Simulation summary

Calculations on a neutral Ge vacancy defect (v_Ge) (next to 2 Ge and 2 Sn) in ordered Sn₀.₂₅Ge₀.₇₅ (space group I-42d, #122) (in the germanium-rich limit, using a cell of 32 atoms) with DFT (LDA) (remark: doubtful: it includes the strain energy of another functional's geometry) yield an E_form of 2.3 eV. Calculations on a neutral In antisite on the Te site (In_Te) (site 3 of 5) in a sheet of InSb₅Se₄Te₅ (30-atom simulation cell, with respect to the elemental phases) with DFT-PBEsol yield an E_form of 1.5 eV. Calculations on a neutral Au antisite on the Zn site (Au_Zn) (site 3 of 4) in Zn₈AuMg₃ (space group Cm, #8) (36-atom simulation cell, with respect to the elemental phases) with DFT-r2SCAN yield an E_form of -0.8 eV. Calculations on a neutral F vacancy in ZrVO4F (space group C2/m) (28-atom cell, from the pure elements) with DFT-HSE06 (remark: doubtful: it includes the strain energy of another functional's geometry) yield an E_form of 3.9 eV. Calculations on neutral O in an interstitial position (Oᵢ) in ordered La₇In₀.₅Al₀.₅ (space group P4/mmm, #123) (32-atom simulation cell, with respect to the elemental phases) with SevenNet-l3i5 (machine-learned potential) yield an E_form of -5.4 eV. Calculations on a neutral Ti-on-Hf antisite (site 1 of 3) in Hf5TiN6 (space group P-6m2) (48-atom cell, from the pure elements) with SevenNet-0 (machine-learned potential) yield an E_form of 0.1 eV. With optB86b-vdW, we obtain for a neutral O interstitial in Ti6Ir7Al16 (space group Fm-3m) (29-atom cell, from the pure elements) (remark: doubtful: it includes the strain energy of another functional's geometry) an E_form of -5.1 eV. Calculations on a neutral Cd vacancy defect (v_Cd) in CdCs₃H₅ (space group I4/mcm, #140) (36-atom simulation cell, with respect to the elemental phases) with DFT-PBEsol yield an E_form of 1.2 eV. Calculations on a neutral Al vacancy defect (v_Al) (7-fold site) in Al₇Cu₂Y₂La (space group C2/m, #12) (36-atom simulation cell, with respect to the elemental phases) with r2SCAN+D3(BJ) yield an E_form of 2.4 eV. With DFT-HSE06, we obtain for a neutral La vacancy defect (v_La) in ordered LaCuGe₀.₅Sn₀.₅ (space group P-6m2, #187) (24-atom simulation cell, with respect to the elemental phases) (remark: doubtful: it includes the strain energy of another functional's geometry) an E_form of 4.5 eV. Calculations on a neutral Pd-on-Sn antisite in BaPd4SnP2 (space group P4/mmm) (32-atom cell, from the pure elements) with DFT-HSE06 (remark: doubtful: it includes the strain energy of another functional's geometry) yield an E_form of 1.7 eV. With DFT-PBEsol, we obtain for a neutral Ti antisite on the Pd site (Ti_Pd) (site 2 of 4) in Pd₉Ti₂Y (space group P4/mmm, #123) (24-atom simulation cell, with respect to the elemental phases) an E_form of 0.9 eV.